{"compound": "MgGa2TiO6", "space_group": "R-3, #148", "method": "DFT-r2SCAN", "net moment [μB per atom]": 0.00}
{"compound": "Sc2TiSnO6", "space_group": "Ibca", "method": "r2SCAN+rVV10", "net moment [μB per atom]": 0.00}
{"compound": "NiAs2S4", "space_group": "Pbam, #55", "method": "r2SCAN+rVV10", "net moment [μB per atom]": 0.00}
{"compound": "TiW2Ni", "space_group": "Pmma, #51", "method": "DFT-r2SCAN", "net moment [μB per atom]": 0.00}